DFT results

Ba2CaMgCd2P2As2 (space group Cm) by HSE06 (remark: doubtful: it includes the strain energy of another functional's geometry) => ΔH_mix relative to BaCaCdPAs (Cmc21) and BaMgCdPAs (Cmc21) -1.682 meV per atom